- clean Cu(111) surface versus an a-SiO2 surface with 4.1 OH groups per nm², initial uptake of HfI4 after the inhibitor trimethoxy(propyl)silane (100 Pa; a layer with a one-molecule gap in each cell wherever it stays), precursor at 10 Pa: transition-state theory on rev-vdW-DF2//r2SCAN+rVV10 (no better than guessing on published processes) (remark: this method missed its lab check on sticking probabilities; first steps on ideal surfaces, not a film's selectivity; one patch of a glass that a learned potential made; the reference surface relaxed to a lower form; the slab has a lower form; this approach missed its lab check on selectivity; uptake on Cu(111) may be too high) log10 of the relative uptake rate on Cu(111) versus SiO2 at 150 °C 0.0, log10 of the relative uptake rate on Cu(111) versus SiO2 at 250 °C 0.0, log10 of the relative uptake rate on Cu(111) versus SiO2 at 350 °C -0.8